First-principles data

Si(100)-(2×1) with every dimer capped by one OH and one H, the OH groups aligned on one side of the row, surface O atom (bonded to 2 Si; accepting an H bond from O; 0.9 Å below the adsorbate-free surface's top heavy atom) beside reacted XeF2 (split into Xe (with no bond to the surface) and 2 × F (on Si)), θ = 0.85 nm⁻² by HSE06 ΔSCF on r2SCAN+rVV10 geometries (remark: its lab check passed, but had no case like this; other products may be lower) -> O 1s binding energy (referenced to the vacuum level of the adsorbate-free surface, calibrated to one measured line) 535.89 eV
a-InGaZnO4 model prepared by cooling at 270 K/ps, O atom (bonded to 3 In at 2.01 to 2.08 Å), defect-free quenched configuration #2 by r2SCAN with semicore states (remark: such values missed their lab check; a learned potential made the glass) -> electric quadrupole coupling constant C_Q of the O-17 nucleus 5.60 MHz
[PtCl3(H2O)]- (solvent: water), square-planar coordination, spin singlet by ωB97M-V/SMD//B3LYP-D4 with no outer waters -> lowest Pt–Cl Wiberg bond index 0.46, greatest Wiberg index W(Pt–Cl) 0.58, WBI for the Pt–O_water bond 0.27
the gas-phase dissociative ionization e⁻ + BCl3(NMe3) → BCl3 + NMe3⁺ + 2 e⁻ by ωB97M-V//ωB97X-D3(BJ) (remark: not checked against measurements) -> 0 K thermochemical limit for the reaction 9.06 eV
elementary step CH3NCH2* → CH3NCH* + H* on Si-terminated MoSi2(10-11) (hexagonal phase) by optB88-vdW//rev-vdW-DF2 (remark: the same calculation in rev-vdW-DF2 missed its lab check) -> energy barrier for the surface reaction from the adsorbed initial state 1.06 eV, transition-state energy referenced to the vapor-phase reactant -0.93 eV
amorphous In-Ga-Zn-O (In:Ga:Zn = 1:1:2), Zn atom (bonded to 4 O at 1.97 to 2.02 Å), defect-free quenched configuration #5 by r2SCAN with semicore states (remark: such values missed their lab check; a learned potential made the glass) -> ⁶⁷Zn C_Q -10.8 MHz
formation of the loosely bound complex B(NH3)⁻ and a free F atom by DEA to BF(NH3) in the gas phase by PBE0-D3(BJ)//ωB97X-D3(BJ) (remark: not checked against measurements) -> 0 K thermochemical limit for the reaction 3.56 eV
one Ag atom on free-standing monolayer h-BN with a four-atom hole (one N and its three neighbours) whose 6 rim atoms each carry one H, where it lands, in a periodic sheet of 74 atoms by r2SCAN+rVV10 -> highest occupied molecular orbital (HOMO) energy with respect to the vacuum on the atom's side of the sheet -4.79 eV, LUMO energy relative to the vacuum level on the atom's side -3.57 eV
reaction [MoO2(OH)2(H2O)] + C2H5NO2 ⇌ [MoO2(C2H4NO2)(OH)(H2O)] + H2O in aqueous solution, ligand, in any protonation state: acetohydroxamate by r2SCAN-D4/SMD//B3LYP-D4 with 12 explicit outer waters (remark: not checked against measurements, and ωB97M-V/SMD's mean absolute error on binding constants is 1.8 log units) -> log K value for the reaction at 25 °C 9.8
clean TiO2 anatase (101), ordered monolayer of the amine C12H27N (R-NH2 → RNH2*, R = dodecyl), molecules packed at 5.17 per nm², 2 to a cell by rev-vdW-DF2 -> number of tail bonds in the gauche conformation 0 per cell, ⟨N_bonds⟩ (molecule–surface) 1 per molecule, average length of the bonds between the molecule's nitrogen and surface titanium 2.33 angstrom
SiH3OCH3 adsorbed on Si-terminated TaSi2(10-12) by rev-vdW-DF2 -> change in zero-point vibrational energy (ZPVE) upon adsorption -0.02 eV, q_ads (Bader) -0.76 e, adsorption-induced work function shift Δφ for a surface area of 1.53 nm² per adsorbate -0.49 eV, highest harmonic wavenumber of the adsorbate 3047 cm-1
methylated amorphous SiO2 with 2.8 Si-CH3/nm² and 1.4 OH/nm² (model of SiOCH), SiH4 adsorbed, surface cell area 1.45 nm² by transition-state theory on HSE06-D3(BJ)//r2SCAN+rVV10 (remark: not checked against measurements; one patch of a glass that a learned potential made; the slab may have a lower form) -> E_a(molecular desorption, 250 °C) in the Arrhenius rate law 0.28 eV, log10 of the molecular desorption rate constant in s⁻¹ at 150 °C 10.5, log10 of the molecular desorption rate constant in s⁻¹ at 250 °C 11.1, log10 of the molecular desorption rate constant in s⁻¹ at 350 °C 11.6, log10 of the molecular desorption rate constant in s⁻¹ at 450 °C 11.8
dissociation of TiHF⁻ into TiH and F⁻ in the gas phase by ωB97M-V//ωB97X-D3(BJ) (remark: not checked against measurements; a ground state's spin is unsure; spin-contaminated) -> dissociation energy D_0 3.66 eV
gaseous SnH2(NH2), name: amidodihydridotin by ωB97M-V without VV10//ωB97X-D3(BJ) (remark: not checked against measurements) -> average static electronic dipole polarizability 8.50 Å^3
gaseous TeI3, name: tellurium triiodide by PBE0-D3(BJ)//ωB97X-D3(BJ) (remark: not checked against measurements) -> first vertical ionization energy 7.92 eV, adiabatic IE 7.34 eV, adiabatic electron affinity (EA_a) 3.65 eV
AlH(CH3)2I* + ScI2* → Al(CH3)2I* + ScHI2* step on the (111) surface of Al3Sc with mixed Al/Sc termination by rev-vdW-DF2 (remark: this method puts whole depositions too far uphill) -> reaction energy with each species adsorbed separately -0.20 eV
the reaction cyclo[CH2CH2CH2CHCH]* → cyclo[CH2CH2CHCHCH]* + H* on Si-terminated IrSi(011) (axes b < a < c) by RPBE//rev-vdW-DF2 -> energy barrier for the surface reaction from the adsorbed initial state 0.81 eV, transition-state energy referenced to the vapor-phase reactant 0.55 eV
non-crystalline Si3N4 with 4.3 surface NH2 and 4.3 surface NH per square nanometer, reaction [C5H7O2]* + HfCp2Me2 → Me* + [C5H7O2]Hf(C5H5)2Me (HfCp2Me2 = bis(cyclopentadienyl)dimethylhafnium) at a full inhibitor layer of acetylacetone (enol) (bound by Hacac + NH2* → C5H7O2* + NH3; 3.4 per nm²), surface cell area 1.16 nm² by ωB97M-V//r2SCAN+rVV10 (remark: not checked against measurements; from a constrained structure, not a true saddle; its edge-sharing tetrahedra may be unusually reactive; one patch of a glass that a learned potential made; the slab has a lower form) -> transition-state level, with the zero of energy at the separated reactants 4.27 eV, activation barrier from the adsorbed state 5.13 eV
Si2N2O (Cmc21), O on N's site next to interstitial H, charge 0, C1 symmetry, local vibrational mode: the 2nd highest of 2, a bend or wag of H across its bond to Si, in a phonon gap by RPBE at r2SCAN's lattice (remark: its lab check passed, but had no case like this) -> harmonic wavenumber 805 cm-1
amorphous In-Ga-Zn-O (In:Ga:Zn = 2:3:1), O atom (bonded to 1 In and 2 Ga; 3.36 Å from the defect) at interstitial H (charge -1; as a hydroxyl; nearest metals Ga at 2.5 Å, In at 2.5 Å, Ga at 2.6 Å, Ga at 3.0 Å and Ga at 3.0 Å) by HSE06 on r2SCAN geometries (remark: such values missed their lab check; a learned potential made the glass; it may ionize in a larger cell; metals trap two of the electrons, and in HSE06 such forms are almost never as stable as charge +1) -> electric quadrupole coupling constant C_Q of the O-17 nucleus 5.95 MHz
Co substituting for Ni at the Σ5 (310)[001] symmetric tilt grain boundary in CsCl-type NiAl, 3.86 solute atoms per nm² by DFT-LDA (remark: the solute's site lies off the boundary plane; the functionals differ on the solute's moment) -> Co dopant magnetic moment 0.12 μ_B
clean Co(0001), O atom (in Cl2MoO; bonded to Mo, and to 2 Co of the surface) of reacted MoOCl4 (split into Cl2MoO (on Co) and 2 × Cl (on Co)), θ = 1.19 nm⁻² by RPBE ΔSCF on r2SCAN+rVV10 geometries (remark: its lab check passed, but had no case like this; other products may be lower) -> O 1s core-level binding energy relative to E_F (calibrated against one experimental peak) 530.69 eV
YAl3N4 (Cm), Cr on Al's site, an ordered alloy, on the 2a site with 4 N neighbours at a mean 1.95 Å by DD-RSH-CAM (remark: this method missed its lab check on levels) -> PL FWHM (300 K, electron capture, initial charge +1) 0.72 eV
an O vacancy in a stack of amorphous HfO2 between TiN(001) electrodes with 5.2 more O per nm², 4.2 Å from the electrode's outer plane at interface 1, in the amorphous HfO2, at a site bonded to 4 Hf, 8.6×10¹³ per cm² by LAK (remark: one site in one model; includes a wider rearrangement of the stack; only its sign was checked against measurements) -> change in electron barrier height, ΔΦ_B,n (positive = higher EWF) -0.46 eV